Calculated properties

La4Mg3Rh2 in P2/m, (100) surface by DFT (r2SCAN) → hydrogen adsorption energy calculated with the r²SCAN functional -0.63 eV, CH$_{3}$ adsorption energy (r2SCAN) 0.13 eV, atomic hydrogen adsorption energy minus CH$_{3}$ adsorption energy from the r²SCAN meta-GGA -0.76 eV
MoTi$_{15}$ in P$\bar{6}$m2, (0001) face, slab: large by DFT (r2SCAN) → hydrogen adsorption energy calculated with the r²SCAN functional -1.45 eV, OH adsorption energy (r2SCAN) -3.238 eV, atomic hydrogen adsorption energy minus OH adsorption energy from the r²SCAN meta-GGA 1.78 eV
ordered CdSe$_{0.5}$S$_{0.5}$ in P$\bar{4}$m2, (1 1 2) face by DFT (r2SCAN) → hydrogen adsorption energy calculated with the r²SCAN functional 1.21 eV, chlorine adsorption energy calculated with the r²SCAN functional 0.63 eV, r2SCAN adsorption energy of H relative to that of Cl 0.58 eV
Cu$_{2}$Ti$_{3}$ in I4/mmm, (1 1 0) face by DFT (r2SCAN) → hydrogen adsorption energy calculated with the r²SCAN functional -0.93 eV, chlorine adsorption energy calculated with the r²SCAN functional -2.99 eV, r2SCAN adsorption energy of H relative to that of Cl 2.06 eV
Pd$_{3}$Ge$_{4}$ in R$\bar{3}$m by DFT (r2SCAN) → hydrogen adsorption energy calculated with the r²SCAN functional -0.19 eV, CO adsorption energy (r2SCAN) -0.526 eV, atomic hydrogen adsorption energy minus CO adsorption energy from the r²SCAN meta-GGA 0.33 eV
distorted 1T-NbTe$_{2}$, (2 0 $\bar{1}$) face, slab: large by DFT (r2SCAN) → hydrogen adsorption energy calculated with the r²SCAN functional 0.29 eV, OH adsorption energy (r2SCAN) 0.69 eV, atomic hydrogen adsorption energy minus OH adsorption energy from the r²SCAN meta-GGA -0.40 eV
SnNi$_{2}$Gd in Pmma, (0 1 0) face, slab: large by DFT (r2SCAN) → hydrogen adsorption energy calculated with the r²SCAN functional -0.435 eV
Co$_{3}$Nb$_{3}$C in Fd$\bar{3}$m, (1 1 1) face by DFT (r2SCAN) → hydrogen adsorption energy calculated with the r²SCAN functional -1.11 eV
NbTiC$_{2}$ in R$\bar{3}$m, (10$\bar{1}$4) face by DFT (r2SCAN) → hydrogen adsorption energy calculated with the r²SCAN functional 0.04 eV, OH adsorption energy (r2SCAN) -0.24 eV, atomic hydrogen adsorption energy minus OH adsorption energy from the r²SCAN meta-GGA 0.28 eV
Ta2AlC MAX phase in P63/mmc, (10-10) surface by DFT (r2SCAN) → hydrogen adsorption energy calculated with the r²SCAN functional -0.51 eV
HgY$_{3}$Te$_{2}$ in Immm, (1 0 3) face by DFT (r2SCAN) → hydrogen adsorption energy calculated with the r²SCAN functional -0.34 eV
CrSb2 in Pnnm, (101) surface by DFT (r2SCAN) → hydrogen adsorption energy calculated with the r²SCAN functional 0.23 eV
ScMn6Sn6 in P6/mmm, (0001) surface by DFT (r2SCAN) → hydrogen adsorption energy calculated with the r²SCAN functional -0.33 eV, sulfur adsorption energy calculated with the r²SCAN functional -1.59 eV, r2SCAN adsorption energy of H relative to that of S 1.26 eV
Ti$_{3}$CO$_{3}$ in P2$_{1}$/m, (0 0 1) face by DFT (r2SCAN) → hydrogen adsorption energy calculated with the r²SCAN functional 0.036 eV
alpha-ZrSi, (2 1 0) face by DFT (r2SCAN) → hydrogen adsorption energy calculated with the r²SCAN functional -0.25 eV
Bi$_{4}$La$_{5}$Se in Immm, (0 1 0) face by DFT (r2SCAN) → hydrogen adsorption energy calculated with the r²SCAN functional -0.31 eV, NH$_{2}$ adsorption energy (r2SCAN) -1.22 eV, atomic hydrogen adsorption energy minus NH$_{2}$ adsorption energy from the r²SCAN meta-GGA 0.90 eV
MnCoGa in I4mm, (110) surface by DFT (r2SCAN) → hydrogen adsorption energy calculated with the r²SCAN functional -0.31 eV, sulfur adsorption energy calculated with the r²SCAN functional -1.57 eV, r2SCAN adsorption energy of H relative to that of S 1.26 eV
ZrCuSi in Pnma, (001) surface by DFT (r2SCAN) → hydrogen adsorption energy calculated with the r²SCAN functional -1.06 eV, CH$_{3}$ adsorption energy (r2SCAN) -0.10 eV, atomic hydrogen adsorption energy minus CH$_{3}$ adsorption energy from the r²SCAN meta-GGA -0.97 eV
Ta$_{5}$Ge$_{3}$ in I4/mcm by DFT (r2SCAN) → hydrogen adsorption energy calculated with the r²SCAN functional -1.08 eV, r2SCAN adsorption energy of H relative to that of N 1.55 eV
GaZnZr$_{6}$ in Pm$\bar{3}$ by DFT (r2SCAN) (remark: −1.36 eV on another face) → hydrogen adsorption energy calculated with the r²SCAN functional -1.16 eV
Ge$_{5}$Te$_{6}$ in R$\bar{3}$m, (0001) face by DFT (r2SCAN) → hydrogen adsorption energy calculated with the r²SCAN functional 0.37 eV
Zn$_{5}$Rh$_{8}$B$_{4}$ in Cmmm, (1 2 0) face, slab: large by DFT (r2SCAN) → hydrogen adsorption energy calculated with the r²SCAN functional -0.78 eV, CO adsorption energy (r2SCAN) -2.364 eV, atomic hydrogen adsorption energy minus CO adsorption energy from the r²SCAN meta-GGA 1.58 eV
Al$_{2}$CoFe$_{4}$ in R$\bar{3}$m, (11$\bar{2}$0) face by DFT (r2SCAN) → hydrogen adsorption energy calculated with the r²SCAN functional -0.77 eV, nitrogen adsorption energy calculated with the r²SCAN functional -0.81 eV, r2SCAN adsorption energy of H relative to that of N 0.043 eV
FeYSi$_{2}$ in P2$_{1}$/m, (1 1 1) face, slab: large by DFT (r2SCAN) → hydrogen adsorption energy calculated with the r²SCAN functional -0.33 eV, nitrogen adsorption energy calculated with the r²SCAN functional -1.39 eV, r2SCAN adsorption energy of H relative to that of N 1.06 eV